LDA predicts that cubic zinc-blende AlN with 37.5% of the cations substituted by Mg and 12.5% by W (σ = 0, single SQS configuration, Al₂₄Mg₁₈W₆N₄₈) (remark: the same calculation in HSE06 missed its lab check) has a computed band gap (counting any defect levels) of 1.1 eV.
optB86b-vdW on r2SCAN geometries predicts that a vanadium atom occupying a nickel lattice site in Ni₂Al₃ [#164] (chemical potentials bounded by the elemental phases or spontaneous vacancy formation, competing compounds not considered) (remark: not checked against measurements) has a solution energy of V under Ni-rich conditions, relative to bulk V of 2.91 eV and a solution energy of V under Al-rich conditions, relative to bulk V of 1.36 eV.
rev-vdW-DF2 predicts that the band of the C-C stretch of CH3 bonded to C (mixed with the rock of CH3 bonded to C; bend of CH bonded to two C and Ru; the lower in wavenumber of 2 such; one mode per cell) at the reacting site after the step O-H* + Ru(EtCp)(dmpd) → O-Ru(EtCp)* + Hdmpd (dmpd = 2,4-dimethylpentadienyl) on HfO₂(1̄11) (monoclinic, hydroxylated, terminal OH 2.3/nm², bridging OH 2.3/nm²) (supercell cross-section 1.3 nm²) (remark: such values missed their lab check in r2SCAN+rVV10; the product may have lower forms) has a harmonic vibrational frequency of 966 cm⁻¹.
optB88-vdW//rev-vdW-DF2 gives the surface reaction SiH₃CH₃* → CH₃* + SiH₃* on NiSi(111) (Ni/Si termination) precovered with 0.6 iPr-dad/nm² (1.54 nm² cell, iPr-dad: 1,4-diisopropyl-1,4-diazabutadiene) (remark: the same calculation in rev-vdW-DF2 missed its lab check on clean surfaces' barriers; a lower path, on which other bonds change too, may exist; the clean surface was searched harder than the layer; the clean surface's cell may differ in width; it binds differently on the clean surface) a transition-state destabilization relative to the clean surface, both energies referenced to the gas (positive = less stable) of 0.32 eV.
HSE06 ΔSCF on r2SCAN+rVV10 geometries gives an I atom (bonded to Ta; one of 5 alike) of intact adsorbed TaI5 on α-cristobalite SiO₂(101) slab with single (Q3) silanols at a coverage of 4.9 nm⁻² (θ = 0.61 nm⁻²) (remark: not checked against measurements) an I 3d5/2 binding energy shift with respect to the mean I bonded to Ta in the free TaI₅ molecule (5 atoms) of -0.72 eV.
HISS predicts that a V_O filled by one H in amorphous Sn-Zn-O, Sn:Zn = 2:1 (site-averaged, Fermi level at the conduction band minimum (n-type limit), ½O₂ and ½H₂ references) (remark: a learned potential made the glass; not checked against measurements) has an E_form, charge state +1 of 3.28 eV.
transition-state theory with Eckart tunneling on PBE0-D3(BJ)//ωB97X-D3(BJ) gives the gas-phase reaction HfCl4 + Si(OH)3(Si(OH)3) → Hf(Si(OH)3)Cl3 + SiCl(OH)3 (second reactant: a molecular model of an oxygen vacancy, which is an Si-Si bond; surface modeled: silica) (remark: not checked against measurements; the pair has a much lower bound form, so the molecule may stay on the site instead; another of the model's groups binds in the highest saddle, which may lie too low; a lower saddle may exist; the pair may be trapped as a complex) a log10 k_HPL at 100 °C (k in cm³/molecule/s) of -24.6, a log10 k_HPL at 200 °C (k in cm³/molecule/s) of -22.8, a log10 k_HPL at 300 °C (k in cm³/molecule/s) of -21.6 and a log10 k_HPL at 400 °C (k in cm³/molecule/s) of -20.7.
HSE06 on r2SCAN geometries gives Zn₂SnO₄ (P₄₁₂₂) doped with 3.1×10^21 cm^-3 Zr on Zn sites (12.5% substitution) (uncharged dopants in a regular array, each next to 4 oxygen atoms, r2SCAN lattice as before doping, point symmetry 1 at the dopant, SOC ignored) (remark: not checked against measurements; the host is distorted throughout the cell; another form is close in energy, and other methods may prefer it) a computed eigenvalue gap between occupied and empty bands of the doped system on the k-mesh used of 2.086 eV.
LAK on r2SCAN geometries gives an O atom (bonded to 2 In and 1 Zn; 3.71 Å from the defect) at interstitial H (charge +1; as a hydroxyl; nearest metals In at 2.7 Å, In at 2.8 Å, In at 3.0 Å, Ga at 3.2 Å and Ga at 3.3 Å) in low-density a-InGaZnO₄ model with ρ = 5.53 g·cm⁻³ (remark: such values missed their lab check; a learned potential made the glass; includes a lasting rearrangement of the glass) a ¹⁷O quadrupolar coupling constant C_Q of 4.92 MHz.
r2SCAN + harmonic transition-state theory gives interstitial bromine diffusion in PtAl₂ [#225] (stable configuration: substitutional Br on the Pt sublattice plus the ejected Pt atom) (remark: not checked against measurements; the lowest interstitial has a host atom off its site, which may take a high barrier to reach; in the undisturbed crystal it would dissolve less, bind to vacancies much more strongly and perhaps move faster; one saddle of the network is mostly a move of host atoms, with an assumed prefactor; reaching this path from the most stable site may cost more) a log₁₀[D(100 °C)/(m² s⁻¹)] of -43.0, a log₁₀[D(400 °C)/(m² s⁻¹)] of -26.7, a log₁₀[D(800 °C)/(m² s⁻¹)] of -19.2, an activation energy for diffusion from the Arrhenius slope at 400 °C of 2.69 eV and a log10 of the diffusion pre-exponential factor D_0 (m²/s) at 400 °C of -6.5.
PBEsol ΔSCF on r2SCAN+rVV10 geometries gives an F atom (in ClF; bonded to Cl) of reacted ClF3 (split into ClF (on La) and 2 × F (on La)) on clean h-La₂O₃(0001) surface (θ = 0.83 nm⁻²) (remark: not checked against measurements; other products may be lower; a little less sure, as it converged slowly) a F 1s binding energy shift with respect to the mean F bonded to Cl in the free ClF₃ molecule (3 atoms) of -3.62 eV.
r2SCAN+rVV10 gives (Sc, V):Hf₀.₅Zr₀.₅O₂, antipolar orthorhombic Pbca, Sc/(all cations) = 9.38%, V/(all cations) = 9.38% (σ = 0, single SQS configuration, Hf₁₃Zr₁₃Sc₃V₃O₆₄) (remark: not checked against measurements) an energy relative to the polar orthorhombic Pca2_1 phase of 10.5 meV per formula unit.
r2SCAN with half a core hole predicts that an O atom (neighbours Ga at 1.86 Å (which has 4 O), Zn at 1.95 Å (4 O), Zn at 1.97 Å (4 O)) in amorphous multicomponent oxide with In, Ga and Zn cations in a mole ratio of 2:2:1 (sample 5, generated by quenching, no defect introduced, smeared by 1 eV, energy axis anchored to the peak position measured for ZnO) (remark: such values missed their lab check; a learned potential made the glass) has an onset energy of the oxygen K-edge NEXAFS spectrum at the 0.25 Mb level of 532.24 eV, an O K-edge XAS centroid (528–548 eV) of 538.81 eV, a location of the 1st of 2 maxima in the O K-edge absorption cross-section of 535.6 eV and an O K-edge XAS peak position (peak 2 of 2) of 538.9 eV.
harmonic transition-state theory on RPBE//rev-vdW-DF2 predicts that Mo(PF₃)₆* splitting into Mo(PF₃)₅* and PF₃* on the (112) facet of tetragonal MoSi₂, Si-terminated, with 3.6 I per nm² preadsorbed (cell cross-section 1.65 nm^2) (remark: the surface itself rearranges; only an estimate, as no saddle converged; may be too fast, as any rise to the separated fragments isn't counted; the reactant is unbound in this method, so this means little) has a log10 of the forward rate coefficient in s⁻¹ at 200 °C of -45.5, a log10 of the forward rate coefficient in s⁻¹ at 300 °C of -35.8 and a log10 of the forward rate coefficient in s⁻¹ at 400 °C of -28.9.
r2SCAN+rVV10 predicts that the etch step *Mo + *OH + HF(g) → *Mo-F + H2O(g) (HF turning OH into H2O; once the site has reacted with 1 HF) on O/Mo(110)-(2×1) at half-monolayer coverage, O in threefold hollows (1.12 nm^2 surface supercell) (remark: not checked against measurements) has a most favorable ΔE_r among the sites examined, with reactants and products both at infinite separation of 0.10 eV.
r2SCAN with HSE06 band edges predicts that interstitial potassium (Kᵢ) in B₄C [#8] (remark: a lower state may be missing; the carriers may be the host's own) has a zero-phonon line energy E_ZPL for capture of a hole by the defect with charge 0 of 2.60 eV, a lattice relaxation energy for hole capture by the 0 charge state of 0.34 eV, an average phonon energy for hole capture in charge state 0 of 75 meV, a lower bound on the HR factor for hole capture at charge 0 of 4.5, a classical hole capture barrier from the configuration coordinate diagram (initial charge 0) of 3.77 eV and an emission FWHM at 300 K for hole capture in charge state 0 of 0.40 eV.